Simulation summary

Q: What does r2SCAN meta-GGA give for the (100) surface of mercury cadmium oxide Hg3CdO4 [P-43m]?
A: The surface energy is 0.53 J m⁻².

Task: estimate the r2SCAN+rVV10 result for Sn2SbO6 [P42/mnm].
Answer: magnetization M 0.00 μB per atom